Within r²SCAN+rVV10, Sc7AlN8 in Cmmm is found to have an enthalpy of formation of -2.12 eV per atom.
Within GGA-PBEsol, NaLiZrSe3 in C2/m is found to have an enthalpy of formation of -1.31 eV per atom.
Within GGA-PBEsol, orthorhombic Al3Ni2 in Immm is found to have an enthalpy of formation of -0.37 eV per atom. As measured, Al3Ni2 (P-3m1) has a formation enthalpy of -67.5 kcal/mol (298 K).
Within r²SCAN, tetragonal Sr2SF2 in I4/mmm is found to have an enthalpy of formation of -3.46 eV per atom.
Within r²SCAN, orthorhombic Ti3Pb in Cmcm is found to have an enthalpy of formation of -0.13 eV per atom.
Within OFR2, MnP-type ZrTe in Pnma is found to have an enthalpy of formation of -0.99 eV per atom.
Within SevenNet-l3i5+D3(BJ) (machine-learned potential), monoclinic Ba2CaB2SeS5 in Cm is found to have an enthalpy of formation of -1.49 eV per atom.
Within r²SCAN, tetragonal Tl2CaGeS4 in I-42m is found to have an enthalpy of formation of -0.95 eV per atom.
Within optB88-vdW, orthorhombic Ba4SeS2Te in Pmmm is found to have an enthalpy of formation of -2.17 eV per atom.
Within r²SCAN+D3(BJ)-ATM, orthorhombic SrPtO3 in Cmcm is found to have an enthalpy of formation of -1.76 eV per atom.
orthorhombic CdMnSe2 in Pmm2 was studied in LDA (remark: not the ground state; doubtful: it includes the strain energy of another functional's geometry), where its enthalpy of formation equals -0.20 eV per atom.
tetragonal Sn4CdTe5 in I4/m was studied in LDA (remark: doubtful: it includes the strain energy of another functional's geometry), where its enthalpy of formation equals -0.27 eV per atom.
rhombohedral NaLaHfSnO6 in R3 was studied in GGA-PBEsol, where its enthalpy of formation equals -2.74 eV per atom.
Within HSE, NbTiPd2Cu2Al2 in P-4m2 (remark: doubtful: it includes the strain energy of another functional's geometry) is found to have an enthalpy of formation of -0.52 eV per atom.
Within r²SCAN, Pt2AgCu in P4mm is found to have an enthalpy of formation of -0.04 eV per atom.
tetragonal barium dioxide in I4_1/amd was studied in LDA (remark: doubtful: a missing or small moment may come from starting with too little spin, or none), where its enthalpy of formation equals -1.18 eV per atom. When BaO2 (I4/mmm) is measured, the formation enthalpy is -151.9 kcal/mol, or -2.196 eV/atom (single crystal, 298 K).
monoclinic Sc3HfZr2Ir6 in C2/m was studied in GGA-PBEsol, where its enthalpy of formation equals -0.91 eV per atom.
Within r²SCAN+D3(BJ), rhombohedral silver aluminium diselenide in R-3m is found to have an enthalpy of formation of -0.63 eV per atom.
Within HSE, rhombohedral W4Rh in R-3m (remark: doubtful: it includes the strain energy of another functional's geometry) is found to have an enthalpy of formation of 0.20 eV per atom.
hexagonal Be5Sc in P6/mmm was studied in PBEsol+SOC, where its enthalpy of formation equals -0.20 eV per atom.
Within GGA-PBEsol, hexagonal RbY2TlSe4 in P-6m2 is found to have an enthalpy of formation of -1.56 eV per atom.
tetragonal AgIn3As2Te2 in P-4m2 was studied in PET-OMat-S (machine-learned potential), where its enthalpy of formation equals -0.26 eV per atom.
tetragonal Sc3AuGa2 in P4/mmm was studied in r²SCAN, where its enthalpy of formation equals -0.73 eV per atom.
Within r²SCAN, monoclinic GaInB3As5 in Cm is found to have an enthalpy of formation of -0.03 eV per atom.